r2SCAN meta-GGA run on Nb2MoFe (P4/mmm, tetragonal) finished: Nb-4d N(EF) per eV per Nb atom = 0.66, Mo-4d N(EF) per eV per Mo atom = 0.51, Fe-3d N(EF) per eV per Fe atom = 0.71
r2SCAN meta-GGA run on LaSn (Cmcm, orthorhombic) finished: La-5d N(EF) per eV per La atom = 1.04, La-4f N(EF) per eV per La atom = 0.065, Sn-5s N(EF) per eV per Sn atom = 0.007, Sn-5p N(EF) per eV per Sn atom = 0.28
r2SCAN meta-GGA run on MgGa12 (Im-3, cubic) finished: Ga-4s N(EF) per eV per Ga atom = 0.084, Ga-4p N(EF) per eV per Ga atom = 0.23
r2SCAN meta-GGA run on TiNb6Mn2 (C2/m) finished: Ti-3d N(EF) per eV per Ti atom = 1.20, Nb-4d N(EF) per eV per Nb atom = 0.81, Mn-3d N(EF) per eV per Mn atom = 0.77